Calculated properties

HSE predicts that a PdAuAg$_4$(010) slab (C2/m, No. 12) (6.1 Å film) has a calculated band gap of 0.0 eV.